Simulation summary

HSE06 ΔSCF on r2SCAN+rVV10 geometries gives a Cl atom (bonded to Hf; one of 4 alike) of intact adsorbed HfCl4 on fluorinated anatase TiO2(101) bearing F at 5.2 terminal and 5.2 bridging sites per nm² (surface coverage 0.86 nm⁻²) (remark: not checked against measurements) a ΔBE(Cl 2p3/2) vs. Cl bonded to Hf in HfCl4(g) of -1.64 eV.

r2SCAN ΔSCF on r2SCAN+rVV10 geometries predicts that a Cl atom (bonded to Nb, and to 2 Ru of the surface) of intact adsorbed NbCl5 on O-precovered Ru(0001) (0.25 ML, hcp sites, 2×2) (surface coverage 0.99 nm⁻²) (remark: not checked against measurements) has a ΔEB(Cl 2p3/2) + Φ(adsorbate-free surface), relative to the average over 5 Cl bonded to Nb in gaseous NbCl5 of -1.90 eV, an initial-state part of the Cl 2p3/2 shift (relative to Cl bonded to Nb in gaseous NbCl5, a mean over 5 such atoms, after adding the adsorbate-free surface's work function) of 0.65 eV and a final-state (screening) part of the Cl 2p3/2 shift (relative to Cl bonded to Nb in gaseous NbCl5, a mean over 5 such atoms, after adding the adsorbate-free surface's work function) of -2.55 eV.

r2SCAN ΔSCF on r2SCAN+rVV10 geometries gives a Cl atom (bonded to Ti of the surface) of the adsorbed product of the step WCl5 → WCl4* + Cl* on TiN(100) (clean surface) (surface coverage 0.86 nm⁻²) (remark: not checked against measurements; may be in another magnetic state; the product may have lower forms) a Cl 2p3/2 BE shift (after adding the work function of the surface without adsorbates, reference: Cl attached to H in HCl vapor) of -6.83 eV, a Cl 2p3/2 BE shift, initial-state part (adsorbate-free surface WF added, reference: Cl bonded to H in gas-phase HCl) of -3.09 eV and an electronic relaxation part of the work-function-corrected chlorine 2p3/2 XPS shift vs. Cl attached to H in HCl vapour (Φ of the adsorbate-free surface added) of -3.74 eV.

r2SCAN ΔSCF on r2SCAN+rVV10 geometries gives a Cl atom (bonded to Al) of intact adsorbed AlCl3 on fluorinated monoclinic HfO2(001) with 7.6 × 10¹⁴ bridging F atoms/cm² (surface coverage 0.95 nm⁻²) (remark: not checked against measurements; one of several forms of this termination; the surface is metastable, as it has a lower form) a ΔBE(Cl 2p3/2) vs. Cl bonded to Al in AlCl3(g) of -2.00 eV, an initial-state term of ΔEB(Cl 2p3/2) relative to Cl attached to Al in AlCl3 gas of -0.99 eV and a final-state contribution to the Cl 2p3/2 core-level shift relative to Cl bonded to Al in gas-phase AlCl3 of -1.01 eV.